[r2SCAN+rVV10] a free-standing (101) film of 8 cation layers cut from polar orthorhombic (Pca21) ZrO2, polar axis c, with 3 H2O taken up on each face and 1 × (H⁺ taken off on the positive face and H⁺ added on the negative face) per 37 Å² cell (remark: not checked against measurements): film-center polar displacement along the bulk polar direction divided by the bulk polar displacement = 109 %, mid-film cation–anion polar displacement (in-plane magnitude) = 0.216 Å, cation off-centering with respect to the anion sublattice in the middle of the film, toward the positive face = 0.231 Å
[r2SCAN+rVV10] slab model of the orthorhombic Pca21 HfO2 (001) surface (free-standing, 6 cation layers), polar c axis, 1×2 supercell, 1 OH⁻ adsorbed on the positive surface and as many H⁺ on the negative surface per 52 Å² cell (remark: not checked against measurements): film-center polar displacement along the bulk polar direction divided by the bulk polar displacement = 60 %, mid-film cation–anion polar displacement (in-plane magnitude) = 0.042 Å, cation off-centering with respect to the anion sublattice in the middle of the film, toward the positive face = 0.173 Å
[r2SCAN+rVV10] slab model of the orthorhombic Pca21 Hf0.5Zr0.5O2 (011) surface (free-standing, 8 cation layers), 1 × (H⁺ attached to the negative side, F⁻ to the positive side) per 37 Å² cell, Hf and Zr occupying alternate planes, polar along c (remark: not checked against measurements): film-center polar displacement along the bulk polar direction divided by the bulk polar displacement = 105 %, mid-film cation–anion polar displacement (in-plane magnitude) = 0.213 Å, cation off-centering with respect to the anion sublattice in the middle of the film, toward the positive face = 0.217 Å